Simulation summary

* elementary step CH$_{3}$CH(CH$_{3}$)CH$_{3}$* → CH$_{3}$CH(CH$_{2}$)CH$_{3}$* + H* at the Al/Sc-terminated (111) surface of Al$_{3}$Sc: optB88-vdW//rev-vdW-DF2 (remark: not checked against measurements) ΔE$_{rxn}$ (species adsorbed separately) 0.20 eV
* amorphous HfO2 on amorphous In2O3, Hf atom (bonded to 6 O at 1.94 to 2.49 Å; 3.0 Å from the defect's centre; 0.6 Å into the amorphous HfO2 from the interface) at an O vacancy with added 2 H (charge +4; 2.1 Å into the amorphous In2O3 from the interface) in a stack: HSE06 (remark: one small model of the interface; the passivant doesn't stay bonded at the defect) IAO-derived net atomic charge q(Hf) in the ground state 1.61 e
* CH$_{3}$C(CH$_{3}$)O on Si-terminated C54-TiSi$_{2}$(111): RPBE//rev-vdW-DF2 (remark: the same calculation in rev-vdW-DF2 missed its lab check) adsorption energy E$_{ads}$ (negative = bound) -0.10 eV, formation energy w.r.t. CH$_{4}$(g) + H$_{2}$O(g) + H$_{2}$(g) 3.07 eV
* a-InGaZnO$_{4}$ (cooling rate 270 K/ps), Ga atom (bonded to 5 O; 2.93 Å from the defect) at interstitial H (charge -1; as H on metal; nearest metals Zn at 1.6 Å, In at 2.1 Å, Ga at 2.3 Å, Ga at 2.9 Å and Ga at 3.0 Å): r2SCAN (remark: such values missed their lab check; a learned potential made the glass; usually not the lowest form at this charge) C_Q (e²qQ/h) of ⁷¹Ga 18.4 MHz, EFG asymmetry parameter η 0.61
* bare TiN(100) surface, O atom (in CHO2; bonded to C, and to Ti of the surface; one of 2 alike) of reacted HCOOH (split into CHO2 (on Ti) and H (on N)), adsorbate coverage of 0.86 per nm²: r²SCAN ΔSCF on r²SCAN+rVV10 geometries (remark: not checked against measurements; other products may be lower) O 1s core-electron binding energy shift (ΔCEBE) relative to O bound to C in an isolated HCOOH molecule once the adsorbate-free substrate's work function is added -3.94 eV, O 1s BE shift, initial-state part (adsorbate-free surface WF added, reference: O bonded to C in gas-phase HCOOH) -0.43 eV, core-hole screening part of the O 1s CLS relative to O bonded to C in an isolated HCOOH molecule, with the pre-adsorption surface work function added to the binding energy -3.51 eV
* amorphous indium zinc oxide with an atomic In:Zn ratio of 1:2, O atom (bonded to 2 In and 2 Zn; 3.01 Å from the defect) at an O vacancy (charge +2; the missing O was bonded to 4 In; nearest metals In at 2.1 Å, In at 2.2 Å, In at 2.4 Å, In at 2.8 Å and Zn at 3.0 Å): LAK on r²SCAN geometries (remark: such values missed their lab check; a learned potential made the glass; includes a lasting rearrangement of the glass) ¹⁷O QCC (C_Q) 1.92 MHz
* individual Sn atom on a free-standing 1H-WS$_{2}$ membrane with a single-atom W vacancy: r²SCAN+rVV10 (remark: this method missed its lab check) adsorption energy at the most stable site, relative to the isolated atom (positive = bound) 5.00 eV, transition-state energy for penetration relative to the free atom -2.84 eV, E$_{f}$ at the lowest-energy site (μ_Sn = bulk Sn) -1.61 eV, formation energy of the pass-through transition state, referenced to bulk Sn 0.55 eV, ΔE at the most stable site, relative to an adatom on the defect-free sheet -3.98 eV, energy difference between the penetration transition state and an adatom on the pristine sheet, positive if the transition state is higher -1.83 eV
* gaseous Mg(OH)(OiPr), name: hydroxo(isopropoxo)magnesium: binary-encounter-Bethe (BEB) theory on Hartree-Fock orbitals with an ωB97M-V threshold (remark: not checked against measurements) Maxwellian EII rate coefficient at kT_e = 2 eV 3.5e-16 m³/s, Maxwellian EII rate coefficient at kT_e = 3 eV 2.7e-15 m³/s, Maxwellian EII rate coefficient at kT_e = 5 eV 1.8e-14 m³/s, Maxwellian EII rate coefficient at kT_e = 10 eV 9.4e-14 m³/s
* amorphous gallium zinc oxide with an atomic Ga:Zn ratio of 5:1, Ga atom (bonded to 4 O at 1.81 to 1.88 Å), undefected host, quenched structure no. 1: r2SCAN (remark: such values missed their lab check; a learned potential made the glass) C_Q (e²qQ/h) of ⁷¹Ga -10.4 MHz, EFG asymmetry parameter η 0.64
* a free-standing (-101) film of 8 cation layers cut from monoclinic (P21/c) Hf0.5Zr0.5O2, Hf and Zr in alternate planes, bare: r²SCAN on r²SCAN+rVV10 geometries (remark: not checked against measurements) surface energy per unit area (mean of both faces) 1.53 J m-2, E − E(bulk monoclinic P21/c) 417.6 meV per cation, absolute difference in E$_{vac}$ between the top and bottom surfaces 0.00 eV
* clean Mo(110), reaction MoO2Br2 → MoO2Br* + Br* at a full inhibitor layer of bis(dimethylamino)dimethylsilane (bound by SiMe2(NMe2)2 → SiC6H17N2* + ½ H2; 2.0 per nm²), less one molecule per cell,, 1.54 nm² supercell, gas pressure 10 Pa: transition-state theory on r²SCAN+rVV10 (remark: not checked against measurements; an unconfirmed saddle; with estimated vibrations) E$_{a}$(from adsorbed state, 400 °C) in the Arrhenius rate law 0.49 eV, log10 of the prefactor of the reaction from the adsorbed state in s⁻¹ at 400 °C 13.2, common logarithm of the forward reaction rate coefficient (per second, from the adsorbed state) at 400 °C 9.6, log10 of the one-way (forward) rate per site in s⁻¹ at 400 °C, with no reverse reaction 4.1
* gas-phase reaction GeH2Et2 → GeH2Et + Et: a collision-limit estimate on r²SCAN-D4//PBE0-D3(BJ) (remark: not checked against measurements) log10 of an upper bound on the high-pressure rate constant in s⁻¹ at 200 °C -11.2, log10 of an upper bound on the high-pressure rate constant in s⁻¹ at 300 °C -5.7, log10 of an upper bound on the high-pressure rate constant in s⁻¹ at 400 °C -1.8